Calculated properties

| crystal | symmetry | functional | average of the 4 shortest interatomic distances from the Pd site [angstrom] |
|---|---|---|---|
| Hf2PdSi2 | C2/m | DFT (r2SCAN) | 2.436 |
| monoclinic Zr$_4$PdSi$_4$ | No. 12 | DFT (r2SCAN) | 2.428 |